Computed values

rVV10 run on neon (space group Fm-3m, no. 225) (remark: doubtful: two programs disagree under rVV10) finished: V/N = 18.1 Å³/atom
PBEsol run on Rh-Pt compound Rh5Pt4 (space group I4/mmm, no. 139) finished: V/N = 14.2 Å³/atom
PBEsol run on V4CdO10 (space group Amm2) finished: V/N = 14.7 Å³/atom
r2SCAN run on ordered Mg0.5Cd0.5Se (space group P-6m2, no. 187) finished: V/N = 26.2 Å³/atom
CHGNet 0.3.0 (machine-learned potential) run on MnP-type molybdenum monoarsenide (space group Pnma, no. 62), -2% (001) biaxial strain finished: V/N = 16.3 Å³/atom
LDA run on RuCuAl4 (space group C2/m) finished: V/N = 13.5 Å³/atom
r2SCAN run on Na-Cd-Sn compound Na6CdSn2 (space group C2/m, no. 12), P = 4 GPa finished: V/N = 24.5 Å³/atom
r2SCAN run on Cl6CsNaRbY (space group F-43m, no. 216), -0.8% (001) biaxial strain finished: V/N = 30.1 Å³/atom